ordered Mg₂SI₁.₅Br₀.₅ in Cm, #8 was studied in r2SCAN+D3(BJ)-ATM, where its harmonic mean of the directional hole effective masses equals 0.569 mₑ. CuYF₆ in R-3m, #166 was studied in GGA-PBEsol (remark: doubtful: the gap is so narrow that the bands may be inverted), where its harmonic mean of the directional hole effective masses equals 1.431 mₑ. Within WC, CdAgCsTe₂ in I-4m2, #119 is found to have a harmonic mean of the directional hole effective masses of 0.388 mₑ and an optical transition energy (median) of 4.005 eV. pseudobrookite-type TiGa₂O₅ was studied in vdW-DF3-opt2, where its harmonic mean of the directional hole effective masses equals 1.295 mₑ. SnSrCs₂GeS₄ in Cm, #8 was studied in AM05, where its harmonic mean of the directional hole effective masses equals 0.581 mₑ. InGaZnO4 in R3m (+1.5% biaxial strain in the (10-10) plane) was studied in r²SCAN (remark: doubtful), where its harmonic mean of the directional hole effective masses equals 1.213 mₑ. Within r2SCAN+rVV10, C₆H₂F₂N₂O in P2₁2₁2₁, #19 (remark: doubtful) is found to have a harmonic mean of the directional hole effective masses of 7.528 mₑ. Within r2SCAN+D3(BJ), RuN₃O₃Br in P6₃mc, #186 (remark: doubtful) is found to have a harmonic mean of the directional hole effective masses of 2.246 mₑ. C₁₈H₄F₄N₄S₄ in P-1, #2 (at p = 1.5 GPa) was studied in DFT-LDA, where its harmonic mean of the directional hole effective masses equals 1.647 mₑ. CdI₃ in C2, #5 (+0.8% (100) biaxial strain) was studied in r²SCAN, where its harmonic mean of the directional hole effective masses equals 1.537 mₑ, its optical transition energy (median) equals 5.336 eV, its ΔE vs. the undeformed cell equals 0.040 meV atom⁻¹ and its direction-averaged in-plane stress σip (positive for tension) equals 0.103 GPa. ordered ZnP₀.₅As₁.₅ in Cmc2₁, #36 was studied in vdW-DF3-opt2 (remark: doubtful: the gap is so narrow that the bands may be inverted), where its harmonic mean of the directional hole effective masses equals 0.092 mₑ. Within PBEsol+D3, GaZn₂LiS₄ in I-42m, #121 is found to have a harmonic mean of the directional hole effective masses of 0.525 mₑ.